DFT results

We ran r2SCAN+SOC on a (101) slab of Hf2Rh2Au (P4/mbm, #127) (10.3-Å-thick slab) (remark: doubtful: it includes the strain energy of another functional's geometry) and found that its surface energy is 1.89 J/m2.
We ran r2SCAN on CsRbK2PdPtTe4 (P1) and found that its volume is 35.2 Å³/atom.